crystal & symmetry & case & method & remark & result \\
\hline
ferroelectric LN & - & iron substituting for niobium (Fe_Nb), in the growth that favours it most, with chemical potentials relative to the elements of -2.64 eV for Fe and -7.72 eV for Nb & r2SCAN with HSE06 band edges & not checked against measurements & formation energy in the +4 charge state with the Fermi level at the valence band maximum -2.88 eV; formation energy in the +3 charge state with the Fermi level at the valence band maximum -1.64 eV; formation energy in the +2 charge state with the Fermi level at the valence band maximum -0.03 eV; formation energy in the +1 charge state with the Fermi level at the valence band maximum 0.99 eV; formation energy in the 0 charge state with the Fermi level at the valence band maximum 2.14 eV; formation energy in the -1 charge state with the Fermi level at the valence band maximum 4.41 eV \\
Mg3CdTe4 & P-43m, no. 215 & cobalt substituting for cadmium (Co_Cd), an ordered alloy, in the growth that favours it most, with chemical potentials relative to the elements of 0 eV for Co and -0.72 eV for Cd & r2SCAN+rVV10 with HSE06 band edges & the defect may not keep this charge in a larger cell; not checked against measurements & formation energy in the +2 charge state with the Fermi level at the valence band maximum 1.04 eV \\